When Ta2Se3 (No. 11) (-2.4% (100) biaxial strain) is calculated with r²SCAN, the density of states within about 0.2 eV of the Fermi level is 0.343 states/eV per atom, the energy relative to the unstrained cell is 13.18 meV/atom and the mean in-plane stress, positive in tension is -4.694 GPa.
We ran PBEsol+SOC on CaMgSi (P63mc) and found that its density of states within about 0.2 eV of the Fermi level is 0.107 states/eV per atom.
When quaternary Heusler MnCoNiSn (+0.5% (001) biaxial strain) is calculated with DFT-LDA, the density of states within about 0.2 eV of the Fermi level is 0.936 states/eV per atom, the mean Fermi velocity is 3.073 10⁵ m/s, the spin polarisation near the Fermi level is -42.84 % and the largest spin moment on one atom is 3.303 μB.
We ran GGA-PBEsol on KAg2CuO2 (I4/mmm) (on the lattice of KNa2CuO2) and found that its density of states within about 0.2 eV of the Fermi level is 0.144 states/eV per atom.
When IrRu3 (No. 65) is calculated with HSE, the density of states within about 0.2 eV of the Fermi level is 0.668 states/eV per atom and the mean Fermi velocity is 8.278 10⁵ m/s.
We ran GGA-PBEsol on Heusler NbRu2Al (+1.6% axial strain along [001] at fixed cross-section) and found that its density of states within about 0.2 eV of the Fermi level is 0.079 states/eV per atom, its energy relative to the unstrained cell is 4.713 meV/atom and its uniaxial stress, positive in tension is 6.487 GPa.
We ran HSE12 on ZrMoZn4 (F-43m) and found that its density of states within about 0.2 eV of the Fermi level is 0.288 states/eV per atom.
We ran GGA-PBEsol on In2AlAs3 (No. 8) (in the In2AlSb3 lattice) and found that its density of states within about 0.2 eV of the Fermi level is 0.378 states/eV per atom.
When V3C2N (No. 71) (+1% (001) biaxial strain) is calculated with GGA-PBEsol, the density of states within about 0.2 eV of the Fermi level is 0.622 states/eV per atom, the energy relative to the unstrained cell is 3.540 meV/atom and the mean in-plane stress, positive in tension is 6.555 GPa.
We ran r2SCAN+SOC on Sc4P3Se (No. 221) and found that its density of states within about 0.2 eV of the Fermi level is 0.202 states/eV per atom.
When NbIrCo2 (No. 123) (+0.8% (110) biaxial strain) is calculated with DFT-LDA, the density of states within about 0.2 eV of the Fermi level is 0.852 states/eV per atom, the mean Fermi velocity is 3.186 10⁵ m/s, the energy relative to the unstrained cell is 2.823 meV/atom and the mean in-plane stress, positive in tension is 4.626 GPa.
When HfZrCSe (P-6m2) (on the lattice of HfZrCS) is calculated with r²SCAN, the density of states within about 0.2 eV of the Fermi level is 0.165 states/eV per atom.
We ran SCAN on Cu7Al (No. 225) and found that its density of states within about 0.2 eV of the Fermi level is 0.250 states/eV per atom.
When TaNi2 (P6/mmm) is calculated with GGA-PBEsol, the density of states within about 0.2 eV of the Fermi level is 1.286 states/eV per atom and the mean Fermi velocity is 3.311 10⁵ m/s.
When ZrNi2P2 (I4/mmm) (-1% biaxial strain in the (100) plane) is calculated with HSE, the density of states within about 0.2 eV of the Fermi level is 0.168 states/eV per atom, the energy relative to the unstrained cell is 3.059 meV/atom and the mean in-plane stress, positive in tension is -3.955 GPa.
We ran rev-vdW-DF2 on SrYZn4 (No. 71) and found that its density of states within about 0.2 eV of the Fermi level is 0.747 states/eV per atom.
We ran AM05 on Y2PdGe (No. 38) and found that its density of states within about 0.2 eV of the Fermi level is 0.554 states/eV per atom and its mean Fermi velocity is 3.253 10⁵ m/s.
We ran r2SCAN-L on ZrTiRh (No. 129) and found that its density of states within about 0.2 eV of the Fermi level is 0.700 states/eV per atom.
When Pt4AgTiCu4 (Pmmm) (-4.5% biaxial strain in the (100) plane) is calculated with r2SCAN+SOC, the density of states within about 0.2 eV of the Fermi level is 0.374 states/eV per atom, the energy relative to the unstrained cell is 38.91 meV/atom and the mean in-plane stress, positive in tension is -9.669 GPa.
We ran OFR2 on LaPt2GaGe (No. 107) and found that its density of states within about 0.2 eV of the Fermi level is 0.725 states/eV per atom.
When Ti3Ga (No. 223) is calculated with AM05, the density of states within about 0.2 eV of the Fermi level is 1.211 states/eV per atom.
We ran optB88-vdW on LuAg2 (No. 139) and found that its density of states within about 0.2 eV of the Fermi level is 0.363 states/eV per atom and its mean Fermi velocity is 6.561 10⁵ m/s.
When MoVCu2Ge4 (No. 99) is calculated with r²SCAN, the density of states within about 0.2 eV of the Fermi level is 0.366 states/eV per atom.
When FeCo4Mn (P6/mmm) (+2.4% uniaxial strain along [0001]) is calculated with GGA-PBEsol (remark: doubtful), the density of states within about 0.2 eV of the Fermi level is 0.970 states/eV per atom, the spin polarisation near the Fermi level is -39.92 %, the largest spin moment on one atom is 2.922 μB, the energy relative to the unstrained cell is 6.583 meV/atom and the uniaxial stress, positive in tension is 7.810 GPa.
When NbNi2Al (No. 194) is calculated with DFT-LDA, the density of states within about 0.2 eV of the Fermi level is 0.608 states/eV per atom.
We ran MS2 on Ti3Pt (No. 223) and found that its density of states within about 0.2 eV of the Fermi level is 1.219 states/eV per atom.
When Ge3Al5 (No. 65) is calculated with DFT-LDA (remark: doubtful), the density of states within about 0.2 eV of the Fermi level is 0.405 states/eV per atom.
We ran PBEsol+SOC on MoSi2-type Au2Al (+0.5% (001) biaxial strain) and found that its density of states within about 0.2 eV of the Fermi level is 0.249 states/eV per atom, its mean Fermi velocity is 10.94 10⁵ m/s, its energy relative to the unstrained cell is 0.358 meV/atom and its mean in-plane stress, positive in tension is 0.717 GPa.
We ran GGA-PBEsol on In2Pb (No. 12) and found that its density of states within about 0.2 eV of the Fermi level is 0.440 states/eV per atom.
We ran HSE on LaNi2PO (Cmcm) and found that its density of states within about 0.2 eV of the Fermi level is 0.292 states/eV per atom.
When Zr2SnN (R-3m) is calculated with DFT-LDA, the density of states within about 0.2 eV of the Fermi level is 0.494 states/eV per atom and the mean Fermi velocity is 5.629 10⁵ m/s.
We ran r²SCAN on CaCu5 (F-43m) (on the lattice of LaCu5) and found that its density of states within about 0.2 eV of the Fermi level is 0.471 states/eV per atom and its Drude plasma energy (mean over directions) is 5.190 eV.